Computed values

The (111) surface of ScSi in Cmcm (outer planes as cut: Si/Si/Sc/Sc at depths of 0.0/1.7/1.9/2.5 Å, axes: 4.0 × 9.9 × 3.7 Å) was studied in RPBE//rev-vdW-DF2 (remark: not checked against measurements), where its surface formation energy (at mid-range chemical potentials) equals 2.01 J/m2.

Within PBEsol on r²SCAN+rVV10 geometries, a substrate-free Hf0.5Zr0.5O2 film 16 cation layers thick, cut parallel to the (110) plane of the monoclinic P21/c crystal (bare, with alternating planes of hafnium and zirconium) (remark: not checked against measurements) is found to have a surface formation energy (mean of both faces) of 1.45 J/m2, a ΔE vs. bulk monoclinic (P21/c) of 216.6 meV per cation, a polymorph energy of the bulk from which the slab was cut, measured from the monoclinic (P21/c) bulk of 0.1 meV per cation and an abs. face-to-face vacuum-level offset of 0.15 eV.

Within r²SCAN on r²SCAN+rVV10 geometries, a free-standing θ-Al2O3(010) slab (C2/m) with 10 cation layers (indexed with a = 11.8 Å, b = 2.9 Å, c = 5.6 Å, no adsorbates) (remark: not checked against measurements) is found to have a surface formation energy (mean of both faces) of 2.04 J/m2, an energy relative to the bulk α (corundum, R-3c) phase of 462.2 meV per cation, an energy of the crystal that it was cut from relative to the bulk α (corundum, R-3c) phase of 54.6 meV per cation and an abs. face-to-face vacuum-level offset of 0.00 eV.

Within LDA on r²SCAN+rVV10 geometries, a free-standing (010) film of 8 cation layers cut from monoclinic (P21/c) HfO2 (bare) (remark: not checked against measurements) is found to have a surface formation energy (mean of both faces) of 1.75 J/m2, a ΔE vs. bulk monoclinic (P21/c) of 359.8 meV per cation and an abs. face-to-face vacuum-level offset of 0.00 eV.

The (132) surface of NiSi2 (fluorite structure, unreconstructed, terrace ending in a whole Si-Ni-Si layer, vicinal to (111), third lowest-energy edge termination in PBEsol at midway chemical potentials, whose least coordinated atom is Ni with 4 neighbours, with 1 fewer Si atom per period than the crystal and its terraces would have) was studied in LDA on rescaled PBEsol geometries (remark: not checked against measurements), where its surface formation energy (chemical potentials midway between the pure elements' limits) equals 1.63 J/m2.

Within optB88-vdW//rev-vdW-DF2, a (100)-oriented surface of Mo5Si3 (pentamolybdenum trisilicide) in I4/mcm (outer planes as cut: Si2/Mo2/Mo2Si2/Mo2 at depths of 0.0/0.9/1.6/2.4 Å, axes: 9.7 × 9.7 × 4.9 Å) (remark: not checked against measurements) is found to have a surface formation energy (at mid-range chemical potentials) of 2.20 J/m2.

an unsupported 5-cation-layer (111) slab cleaved from ferroelectric o-ZrO2 (Pca21) (polar along c, added OH⁻/H⁺ ion pairs at 1 per 46 Å² cell, anion on the positive face and cation on the negative) was studied in LDA on r²SCAN+rVV10 geometries (remark: not checked against measurements), where its surface formation energy (mean of both faces, relative to the crystal and free H2O at 0 K) equals 1.10 J/m2, its formation energy relative to monoclinic P21/c bulk and gas-phase H2O at 0 K equals 353.4 meV per cation, its polymorph energy of the bulk from which the slab was cut, measured from the monoclinic (P21/c) bulk equals 40.1 meV per cation and its energy of reaction of the pristine film with H2O, per charge pair formed on its faces (negative if exothermic) equals -2.495 eV.

Within one-shot HSE06 on r²SCAN+rVV10 orbitals and geometries, a substrate-free alpha-Ga2O3 film (R-3c corundum) with (0001) orientation and 5 layers of cations (indexed with a = 5.0 Å, b = 5.0 Å, c = 13.4 Å, no adsorbates) (remark: not checked against measurements) is found to have a surface formation energy (mean of both faces) of 1.07 J/m2, an energy relative to the bulk β (C2/m) phase of 360.7 meV per cation and an energy of the crystal that it was cut from relative to the bulk β (C2/m) phase of 72.4 meV per cation.

The (100) surface, terminated by aluminum atoms, of RuAl (ruthenium monoaluminide) in Pm-3m (without surface reconstruction) was studied in RPBE on rescaled PBEsol geometries (remark: not checked against measurements), where its surface formation energy (chemical potentials midway between the pure elements' limits) equals 1.14 J/m2.

A (11-21)-oriented surface of Al3 Ni2 in P-3m1 (outer planes as cut: Al/Al/Ni/Al at depths of 0.0/0.6/0.9/1.2 Å, axes: 4.0 × 4.0 × 4.9 Å) was studied in RPBE//rev-vdW-DF2 (remark: not checked against measurements), where its surface formation energy (at mid-range chemical potentials) equals 1.59 J/m2.

A (10-12)-oriented surface of VSi2 (vanadium disilicide) in P6_222 (outer planes as cut: VSi/V/VSi/Si at depths of 0.0/0.4/0.8/1.2 Å) was studied in r²SCAN+rVV10//rev-vdW-DF2 (remark: not checked against measurements), where its surface formation energy (at mid-range chemical potentials) equals 3.20 J/m2.

Within LDA on rescaled PBEsol geometries, the (111) surface, terminated by nitrogen atoms, of TiN (titanium mononitride) in Fm-3m (without surface reconstruction) (remark: not checked against measurements) is found to have a surface formation energy (chemical potentials midway between the pure elements' limits) of 4.21 J/m2.

The crystal surface cut parallel to the (5 -1 1) plane of NiAl (nickel monoaluminide) in Pm-3m (unreconstructed, vicinal to Al-ended (100), third lowest-energy edge termination in PBEsol at midway chemical potentials, whose least coordinated atom is Al with 4 neighbours, with 1 more Al atom per period than the crystal and its terraces would have) was studied in RPBE on rescaled PBEsol geometries (remark: not checked against measurements), where its surface formation energy (chemical potentials midway between the pure elements' limits) equals 2.24 J/m2.

Within LDA on rescaled PBEsol geometries, the crystal surface cut parallel to the (7 7 -1) plane of Cu (copper) in Fm-3m (miscut from (110), without reconstruction) (remark: not checked against measurements) is found to have a surface formation energy of 2.07 J/m2.